Computed values

Task: estimate the r2SCAN+rVV10 result for orthorhombic GaTaO4 (gallium orthotantalate) in Pnc2, no. 30 (remark: doubtful: it includes the strain energy of another functional's geometry).
Answer: energy relative to the P2/c ordering 26.89 meV per atom